* BeZr2B3 [P6/mmm]: r2SCAN relative mass increase Δm/m_0 for the first Mg uptake step 1.3 %
* Mg2Pd2Si [C2/c]: r2SCAN relative mass increase Δm/m_0 for the first Mg uptake step 5.6 %